First-principles data

r²SCAN run on tetragonal N5 Nb3 Ti2 [I4/mmm, No. 139] finished: lattice constant a = 3.068 Å, lattice constant c = 21.82 Å, density = 7.190 g/cm³, mean distance to the nearest neighbour = 2.142 Å, shortest distance between two atoms = 2.087 Å
WC run on orthorhombic Al6 Fe1 [Cmcm, No. 63] finished: calculated band gap = 0.00 eV
HSE run on monoclinic Ge11 Sn1 [C2, No. 5], Ge-site In (site 4 of 6), 1/22 substitution finished: calculated gap between filled and empty levels = 0.000 eV
r²SCAN run on tetragonal Co1 Si1 Zr1 [P4/nmm, No. 129], Si-site Al, 1/8 substitution finished: substitution energy = 1.38 eV
B3PW91 run on trigonal Br2 Sr2 Te1 [P3̄m1, No. 164], neutral vacant Br site, 30-atom supercell finished: calculated widest gap near the Fermi level = 2.469 eV, calculated gap between filled and empty levels = 1.490 eV, net spin moment of the cell = 1 μB, largest spin moment on one atom = 0.037 μB
HISS run on Ge1 O6 Pd2, ultrathin sheet finished: electron affinity = 5.86 eV
r2SCAN+D3(BJ) run on 1T-titanium(IV) selenide finished: density of states within about 0.4 eV of the Fermi level = 0.272 states/eV per atom
r²SCAN run on orthorhombic Hf1 S4 Sr2(100) slab [Pbam, No. 55], 14.6 Å thin film finished: surface energy = 0.90 J/m2
HSE run on monoclinic Ag2 O2 Pd1(110) slab [C2/m, No. 12], 5.6 Å thin film finished: mean distance to the nearest neighbour = 2.030 Å, distance between the film's outermost nuclei = 4.717 Å, shortest distance between two atoms = 1.891 Å
MGGAC run on Ba2SnBi2 [Immm], (010) surface, 11.1 Å film finished: density of states within about 0.2 eV of the Fermi level = 0.540 states/eV per atom
r²SCAN run on Y3Au5 [P-62m], (10-10) surface, 12.6 Å film finished: mean distance to the nearest neighbour = 2.888 Å, distance between the film's outermost nuclei = 11.02 Å, shortest distance between two atoms = 2.786 Å
BEEF-vdW run on tetragonal ordered CaSnAs₀.₅P₀.₅(110) slab [P4mm, No. 99], 5.9 Å thin film (remark: doubtful: it includes the strain energy of another functional's geometry) finished: surface energy = 0.44 J/m2